Calculated properties

crystal; space group; system; theory; remark; result
C (carbon); Fd-3m; As_{C} defect, charge 0, spin 1/2, about C3v symmetry, nucleus: C with 4 C at 1.53 to 1.55 Å, 4.38 Å from the atom with the most spin, mean of 3 alike; r2SCAN on HSE06 geometries; "the cell is far too small for this state; in a test radical the isotropic part was over 25% off the all-electron value"; "¹³C isotropic hyperfine parameter a_iso 38.0 MHz; anisotropic ¹³C HFC A_aniso (A∥ = A_iso + 2A_aniso) 0.41 MHz"
clean a-InGaZnO4 slab; -; "O atom (bonded to H and C, and to Zn of the surface; donating an H bond to O) of intact adsorbed MeOH, adsorbed at an areal density of 0.86/nm²"; HSE06 ΔSCF on r2SCAN+rVV10 geometries; "its lab check passed, but had no case like this; one small patch, and a learned potential made the glass"; "O 1s XPS peak position on a binding-energy scale zeroed at the adsorbate-free surface's vacuum level and calibrated with one measured line 539.14 eV; O 1s binding energy shift relative to the substrate peak 3.09 eV"
gaseous Ir(PF3)3; -; name: tris(trifluorophosphine)iridium; binary-encounter-Bethe (BEB) theory on Hartree-Fock orbitals with an ωB97M-V threshold; "not checked against measurements; Hartree-Fock's electronic state may differ from DFT's"; "σ_max (total electron-impact ionization) 19.8 Å²; electron ionization (EI) cross-section peak energy 106 eV"
a 5-atom Au cluster on Ag(111); -; lowest form found, unreacted with the surface; DFT (PBEsol); "the same calculation in r2SCAN+rVV10 missed its lab check; a larger cell may hold a lower, longer shape"; "per-atom dissociation energy of the supported cluster into isolated adatoms 0.29 eV; energy to remove one atom from the cluster as an isolated adatom 0.52 eV; energy per atom relative to the bulk metal 0.46 eV; per-atom atomization energy of the supported cluster, to free atoms and the bare surface 3.27 eV; fragmentation energy into adsorbed clusters of 3 and 2 atoms 0.73 eV"
junction of two C11b-phase MoSi2(110) electrodes with interfacial C at an areal density of 2.8 atoms nm⁻²; -; written bottom/top, parallel close-packed rows; DFT (r2SCAN); an idealized interface; Q_Bader/A of the C -5.2 e/nm²
Si3Ge (P-4m2) with N on 6.25% of the Ge sites (7.5×10²⁰ cm⁻³); -; ordered alloy, periodic array of neutral dopants, at the undoped r2SCAN lattice, site symmetry m, no spin-orbit coupling; TASK on r2SCAN geometries; "not checked against measurements; another form is close in energy, and other methods may prefer it"; "energy of the conduction valley at 0.33 of the way from Γ to Z relative to the band edge (undoped host) 0.254 eV; change on doping in the energy of the conduction valley at 0.33 of the way from Γ to Z relative to the band edge -0.063 eV"
gaseous WO(OMe)2⁺; -; doublet, cation of: dimethoxooxotungsten; ωB97X-D3(BJ); -; zero-point vibrational energy 2.386 eV
monoclinic hafnia; P21/c; N_{O} defect, charge +2, spin 1/2, on the O site with 3 Hf at a mean 2.08 Å, about C1 symmetry, nucleus: O with 1 N at 1.39 Å and 3 Hf at 2.26 to 2.28 Å, 1.39 Å from the atom with the most spin; hybrid DFT (HSE06); -; l = 1 component of the spin population in the atom's PAW sphere 0.082 electrons
the gas-phase dissociation CClI2 → CClI + I; -; -; B2GP-PLYP-D3(BJ)//ωB97X-D3(BJ); not checked against measurements; BDE at 0 K 1.87 eV
an O vacancy with Mg in place of Hf beside it near the interface of amorphous HfO2 on amorphous In2O3; -; 0.0 Å into the amorphous HfO2 from interface 1; DFT (r2SCAN); "one site in one model; the same calculation in HSE06 missed its lab check"; ε(+2/0) − E_VBM, a-In2O3 0.50 eV
plasma-free ALD of Rh on Rh(111) with (ethylcyclopentadienyl)(1,3-cyclohexadiene)Rh(I) dosed first and H2O2 second; -; doses: 10 Pa for 2 s then 100 Pa for 10 s, with 5 s purges, chd: 1,3-cyclohexadiene; a mean-field microkinetic model on r2SCAN+rVV10//rev-vdW-DF2 (worse than guessing on published processes); "this model missed its lab check; depends on steps whose barriers are unknown; the model has no sink for the precursor's carbon, so any that stays limits growth; the slab's lower magnetic state isn't used; no growth of Rh, with solid C favoured; that may be false, as this functional puts deposition too far uphill"; net Rh GPC at 100 °C 0.00 atoms/nm²
bixbyite indium(III) oxide; -; Mg_{In} defect, charge 0, spin 1/2, on the In site with 6 O at a mean 2.19 Å, about C2 symmetry, nucleus: In with 6 O at 2.17 to 2.23 Å, 4.74 Å from the atom with the most spin, mean of 2 alike; hybrid DFT (HSE06); "a lower, rearranged state exists; the isotropic part lacks core polarization"; "A(¹¹⁵In) principal value (smallest in magnitude) -9.19 MHz; intermediate-magnitude principal value of the ¹¹⁵In hyperfine tensor -9.94 MHz; principal ¹¹⁵In hyperfine coupling constant of largest magnitude -10.0 MHz"